First-principles data

chalcopyrite GaCuSe2 by HSE06 hybrid DFT -> formation energy -0.6 eV/atom [measured: formation enthalpy -316.6 kJ/mol]
tetragonal Zr8C4O in P-4m2 by r2SCAN meta-GGA -> formation energy -1.1 eV/atom
Cu2ZnIn2S5 in C2221 by r2SCAN meta-GGA -> formation energy -0.7 eV/atom
Y3SbO6 in R3 by HSEsol -> formation energy -3.1 eV/atom